DFT results

With PBEsol+D3(BJ), we obtain for CsRbSnF6 (P3m1, no. 156) (-1% equibiaxial strain in (10-10)) a theoretical band gap of 5.46 eV. Calculations on HZO (HfZrO4) (P-4m2, no. 115) with GGA-PBEsol (remark: without LO-TO splitting) yield a highest zone-center phonon frequency of 656 cm⁻¹. With LAK, we obtain for SiSn (F-43m) a theoretical smallest direct gap of 1.132 eV. Calculations on KSbO2 (R-3m) with RPBE yield a volume of 17.9 Å³ per atom. Calculations on MnCoTe2S2 (Pm, no. 6) (+3.6% (001) biaxial strain, out-of-plane dimension fixed) with PET-OMat-S (machine-learned potential) yield an energy relative to the unstrained cell of 27.94 meV/atom and a mean in-plane stress, positive in tension of 5.217 GPa. Calculations on hexagonal Ni2In (P63/mmc) with GGA-PBE (remark: doubtful) yield a density of states within about 0.2 eV of the Fermi level of 0.664 states/eV per atom. With GGA-PBEsol, we obtain for Y2ScGaN4 (R-3m, no. 166) a formation energy of -1.44 eV per atom. Calculations on double perovskite strontium magnesium tungstate (I4/m, no. 87) with GLLB-SC (remark: doubtful) yield a mean electron effective mass of 1.73 electron masses. With PBE+U, we obtain for Ta2Fe2O6F (Imma, no. 74) a lattice constant a of 7.137 Å, a lattice constant b of 7.213 Å and a lattice constant c of 10.17 Å. Calculations on PdFeCo3Ni3 (P4mm, no. 99) with AM05 yield a density of states within about 0.2 eV of the Fermi level of 1.061 states/eV per atom, a spin polarisation near the Fermi level of -67.65 % and a largest spin moment on one atom of 2.666 μB. With GGA-PBEsol, we obtain for CeRuPO (P4/nmm, no. 129) (P = 10 GPa) a largest spin moment on one atom of 0.190 μB. Calculations on BaZn2F6 (P-3m1) with PET-MAD-S 1.6+D3(BJ) (machine-learned potential) (remark: without LO-TO splitting) yield a highest zone-center phonon frequency of 567 cm⁻¹. Calculations on ZrTiN2 (P-6m2, no. 187) (initial space group P-6m2) with GGA-PBEsol yield a density of states within about 0.2 eV of the Fermi level of 0.279 states/eV per atom. With PET-OMAD-S (machine-learned potential), we obtain for V2WN3 (P-62c, no. 190) an elastic constant C44 of 232.1 GPa, a Poisson's ratio (Hill average) of 0.224, a longitudinal speed of sound in a polycrystal of 7.929 km/s, a transverse speed of sound in a polycrystal of 4.728 km/s and an elastic Debye temperature of 750.1 K. Calculations on HfSF2 (P4/mmm) with HSE06 yield a theoretical smallest direct gap of 2.623 eV. Calculations on an atomically thin sheet of tantalum(IV) sulfide (TaS2) (both in-plane lattice constants changed by +0.8%) with GGA-PBE yield a lowest optical phonon at the zone centre (negative if imaginary) of 214.9 cm⁻¹.